First-principles data

Formula  Space group  Theory  Theoretical band-gap energy [eV]  measured
α-niobium dioxide  I4₁/a  G0W0 with spin-orbit coupling  1.25  band gap = 0.88 eV
rhombohedral NaLaSe₂  R3̄m  G0W0 with spin-orbit coupling  3.34  -